At the one-shot HSE06 on r²SCAN+rVV10 orbitals and geometries level, a free-standing ZrO2 slab (parent phase: monoclinic P21/c, orientation: (-111), cation layers: 5) (εxx = εyy = -1.5%, clean slab) (remark: this method missed its lab check; the k-mesh can miss a band edge) shows an ionisation energy (from the bulk band edge, mean of both faces) of 8.05 eV.
At the r²SCAN+rVV10 level, a free-standing (112) film of 8 cation layers cut from tetragonal (P42/nmc) HfO2 (indexed on a 3.6 × 3.6 × 5.2 Å cell, with 1 × (O replaced by NH) on each face per 36 Å² cell) (remark: not checked against measurements; it may have no barrier to the lower form; sensitive to the arrangement of H; only metastable; the k-mesh can miss a band edge) shows an ionisation energy (mean of both faces) of 5.75 eV, an electron affinity (mean of both faces) of 2.17 eV and a theoretical band gap (counting any surface states) of 3.58 eV.
According to one-shot HSE06 on r²SCAN+rVV10 orbitals and geometries, a free-standing Hf0.5Zr0.5O2 slab (parent phase: monoclinic P21/c, orientation: (010), cation layers: 6) (hafnium and zirconium occupying alternate planes, 2 NH3 added to each face of the 27 Å² cell) (remark: not checked against measurements; sensitive to the arrangement of H; the k-mesh can miss a band edge) has an ionisation energy (face with the higher vacuum level) of 5.32 eV, an ionisation energy (face with the lower vacuum level) of 5.25 eV, an electron affinity (face with the higher vacuum level) of 0.69 eV, an electron affinity (face with the lower vacuum level) of 0.62 eV and a theoretical band gap (counting any surface states) of 4.63 eV.